First-principles data

## CdI2-type manganese(II) iodide, pressure: 8 GPa
rev-vdW-DF2 results
remark: not the ground state
maximum spin magnetic moment on a single atom: 4.252 Bohr magnetons
lab value: MnI2 (trigonal, P-3m1) at ambient pressure: ordered moment = 4.6 μB (for Mn, 1.3 K)

## NaLiNb2Se6 (R3, No. 146)
MACE-MPA-0+D3(BJ) (machine-learned potential) results
volume: 22.7 Å3/atom

## alpha-quartz beryllium fluoride, shear strain of +0.75% between the [11-20] and [0001] directions
DFT-PBE results
lowest optical phonon frequency at Γ (imaginary shown as negative): 78.44 cm-1
mean electronic dielectric constant ε∞: 1.774
mean long-wavelength refractive index: 1.332
lab value: unstrained BeF2 (phase not stated): refractive index = 1.328 (at 589 nm)

## Ge2SeTe, two-dimensional crystal, -1% in-plane uniaxial strain perpendicular to the shortest lattice vector
r²SCAN+rVV10 results
unit-cell edge length a: 4.048 Å
lattice parameter b: 4.308 Å
⟨dNN⟩: 2.615 Å
vertical distance between the top and bottom atoms: 8.751 Å
shortest center-to-vertex distance in the Te coordination polyhedron: 2.761 Å
in-plane transverse strain: 0.353 %